Simulation summary

Compound & Case & Functional & Remark & Result \\
\hline
Zn at the coincidence interface of Mo(110) with N-terminated TiN(111) & one solute atom per 0.98 nm², matched at 14:13 surface cells, rotated by 0.8°, TiN strained by 0.2% and -2.7% & GGA-PBEsol & not checked against measurements; an idealized interface, with no sites tried inside the TiN & solute segregation energy to the lowest-energy site from a substitutional site in bulk Mo (negative if bound) -0.24 eV \\
Re solute at the bcc Mo Σ5 (001) twist grain boundary & solute swapped for a Mo atom 0.4 Å from the plane of the boundary, one per 0.99 nm² of boundary area & r2SCAN meta-GGA & this method missed its lab check & energy of the segregated solute minus that of the solute on a substitutional site in bulk Mo -0.41 eV \\
niobium at the coincidence-lattice interface of molybdenum (110) with the nitrogen-terminated (0001) face of WC-type TaN & one impurity atom per 1.05 nm², near-coincidence match of 15:14 surface cells, in-plane rotation 0.4°, misfit accommodated by straining TaN 1.4% and -0.7% & r2SCAN meta-GGA & not checked against measurements; an idealized interface, with no sites tried inside the TaN & solute segregation energy to the lowest-energy site from a substitutional site in bulk Mo (negative if bound) -0.68 eV \\
Zn at the coincidence interface of Mo(110) with O-terminated α-quartz SiO2(0001) & substituting on the most compressed Mo site, one solute atom per 1.19 nm², matched at 17:6 surface cells, rotated by 4.7°, SiO2 strained by -0.9% and -4.3% & r2SCAN meta-GGA & not checked against measurements; an idealized interface, with no sites tried inside the SiO2; the partner has distorted & energy of the segregated solute minus that of the solute on a substitutional site in bulk Mo -0.35 eV \\